Relaxed structures from a DFT study of these cases:
- an O vacancy with added H near the interface of amorphous Al2O3 on monolayer WSe2
- an O vacancy near the interface of amorphous Al2O3 on monolayer WSe2

They can include metastable forms and reference structures, such as a clean host or a free molecule. Learned potentials proposed many of the starting structures, and made any amorphous part.

A periodic cell (Al64H8O100Se32W16), relaxed in r2SCAN+rVV10:
220
Lattice="13.1978 0 0 0 11.4296 0 0 0 19.3007" pbc="T T T"
Se 3.953 6.688 1.536
Se 2.296 9.57 1.547
Se 5.604 9.573 1.53
Se 0.666 0.984 1.607
Se 3.95 1 1.558
Se 7.264 1.008 1.562
Se 10.561 1.006 1.602
Se 2.292 3.844 1.571
Se 5.605 3.845 1.568
Se 8.901 3.867 1.604
Se 12.186 3.884 1.638
Se 0.637 6.709 1.583
Se 7.264 6.697 1.554
Se 10.55 6.734 1.611
Se 8.912 9.576 1.56
Se 12.194 9.583 1.576
W 2.32 0.039 3.236
W 5.605 0.045 3.215
W 8.896 0.045 3.24
W 3.949 2.9 3.237
W 7.251 2.902 3.248
W 2.313 5.751 3.225
W 5.604 5.757 3.223
W 0.652 8.626 3.229
W 3.958 8.601 3.19
W 7.245 8.613 3.203
W 12.211 0.043 3.262
W 0.661 2.903 3.266
W 10.542 2.907 3.276
W 8.897 5.769 3.261
W 12.191 5.776 3.279
W 10.552 8.633 3.256
Se 0.676 0.991 4.914
Se 3.967 0.992 4.901
Se 7.24 0.991 4.904
Se 10.543 0.986 4.925
Se 2.313 3.859 4.92
Se 5.596 3.858 4.906
Se 8.883 3.858 4.933
Se 12.203 3.859 4.943
Se 0.673 6.718 4.89
Se 3.958 6.71 4.878
Se 7.234 6.729 4.898
Se 10.539 6.736 4.936
Se 2.332 9.546 4.869
Se 5.588 9.561 4.863
Se 8.867 9.561 4.883
Se 12.212 9.572 4.92
H 1.384 7.42 7.013
H 1.878 10.833 7.122
H 9.582 6.19 7.427
O 12.393 0.519 7.701
H 7.485 8.409 7.767
O 7.005 9.256 7.816
O 9.746 10.229 7.781
O 1.431 2.193 7.928
O 9.483 5.381 7.935
O 1.558 10.398 7.918
O 1.337 7.504 7.981
Al 10.668 0.363 8.08
O 6.886 6.069 8.131
O 4.258 7.422 8.126
O 9.126 1.084 8.242
O 6.621 0.353 8.302
O 7.106 3.328 8.316
O 12.06 5.929 8.346
O 4.309 1.841 8.407
O 11.665 3.154 8.357
O 12.169 8.918 8.371
Al 8.058 10.819 8.377
Al 13.004 2.112 8.466
O 4.429 4.644 8.51
Al 5.364 8.841 8.527
Al 13.062 10.501 8.62
Al 5.408 3.202 8.69
Al 12.88 7.327 8.733
O 4.255 10.183 8.717
Al 10.935 4.673 8.836
Al 7.964 4.912 8.807
Al 5.39 6.221 8.912
Al 5.074 0.321 9.019
Al 2.748 7.205 9.009
Al 2.633 1.909 9.084
Al 8.299 2.293 9.125
Al 10.601 9.4 9.073
O 9.343 3.667 9.55
Al 2.492 10.144 9.509
O 11.379 10.982 9.673
O 2.303 5.714 9.827
O 5.969 7.915 9.862
O 9.777 8.159 9.895
O 2.724 0.396 10.042
O 0.739 10.021 10.092
O 8.37 10.433 10.121
O 13.174 1.669 10.242
Al 3.626 4.498 10.16
O 2.842 8.454 10.277
O 2.501 3.091 10.438
O 5.309 3.314 10.523
O 0.109 7.339 10.486
O 5.125 0.578 10.749
O 7.746 1.696 10.654
O 7.605 4.974 10.656
O 10.659 5.462 10.673
O 4.879 5.828 10.651
Al 1.001 5.881 11.062
Al 8.534 8.92 11.142
Al 11.954 0.674 11.161
O 0.085 4.384 11.294
Al 9.236 4.399 11.254
Al 10.701 7.211 11.3
Al 13.168 9.172 11.433
Al 8.557 0.234 11.464
Al 0.953 2.687 11.526
Al 6.151 1.772 11.555
Al 6.028 4.704 11.578
Al 5.742 7.665 11.551
Al 3.542 0.52 11.686
O 10.24 0.88 11.672
O 11.449 8.818 11.726
O 9.087 7.417 12.001
Al 2.791 8.05 12.057
O 6.898 8.909 12.05
O 10.441 3.429 12.169
Al 11.729 4.677 12.181
O 12.626 10.792 12.285
O 2.114 6.294 12.399
O 3.57 10.319 12.397
O 1.84 1.04 12.528
O 9.075 10.053 12.508
O 7.068 0.399 12.579
O 6.455 6.314 12.639
O 1.256 8.776 12.61
O 12.54 1.807 12.662
O 6.606 3.258 12.654
O 11.686 6.436 12.676
O 4.396 7.718 12.707
O 4.314 1.858 12.809
O 4.513 4.73 13.04
O 1.823 3.483 13.062
O 8.754 5.066 13.134
Al 10.827 9.977 13.094
Al 10.596 1.885 13.238
Al 8.111 6.705 13.183
Al 0.311 0.489 13.498
Al 7.347 9.625 13.639
Al 2.68 5.082 13.707
O 8.737 2.173 13.797
O 12.222 4.253 13.833
Al 2.758 1.925 13.899
Al 5.202 3.167 13.919
Al 7.952 3.736 13.907
Al 5.059 6.399 13.851
O 10.802 0.054 14.08
Al 3.935 10.298 14.082
Al 7.52 0.97 14.163
Al 11.82 7.051 14.306
Al 1.174 8.981 14.336
Al 0.503 3.555 14.371
O 7.888 7.993 14.375
O 10.983 8.669 14.398
O 5.577 9.913 14.628
O 0.497 10.556 14.743
O 3.587 6.163 14.842
O 7.93 10.84 14.819
O 3.333 0.408 14.857
O 6.154 1.793 14.943
O 0.964 1.868 14.857
O 6.554 4.306 14.864
O 2.872 9.058 14.883
O 10.992 2.3 14.999
O 3.669 3.178 14.961
O 1.409 4.947 15.005
O 0.216 7.639 14.986
Al 11.221 4.042 15.329
O 11.114 5.927 15.489
O 5.861 6.914 15.499
Al 10.65 0.639 15.761
O 9.419 4.163 15.93
Al 7.581 7.618 16.124
Al 10.578 8.936 16.143
O 12.826 3.619 16.236
O 8.963 1.188 16.43
Al 4.394 6.412 16.372
Al 5.77 10.13 16.404
Al 3.23 0.496 16.627
O 12.26 0.532 16.57
Al 6.631 4.695 16.573
O 9.428 7.691 16.551
O 9.938 10.465 16.57
Al 0.209 10.584 16.576
Al 8.245 10.894 16.572
Al 6.094 1.75 16.718
Al 0.307 1.867 16.664
Al 3.636 3.462 16.72
Al 0.905 4.835 16.693
Al 9.675 5.916 16.689
Al 3.035 8.95 16.692
Al 0.195 7.812 16.806
O 7.186 9.199 16.845
O 7.791 5.959 16.911
O 12.161 9.075 16.917
Al 8.976 2.812 17.029
O 4.854 4.775 17.01
O 1.351 9.178 17.047
O 4.081 10.368 16.989
O 6.6 0.135 17.097
O 1.528 0.509 17.088
O 4.34 1.853 17.163
O 7.162 3.097 17.267
O 2.034 3.635 17.328
O 3.726 7.576 17.387
O 0.388 6.265 17.489
O 10.249 2.857 18.229
O 10.519 5.46 18.168
H 11.431 5.775 18.22
H 11.805 2.382 18.347
O 12.809 2.207 18.399
H 10.436 3.818 18.399
H 13.191 2.942 18.9
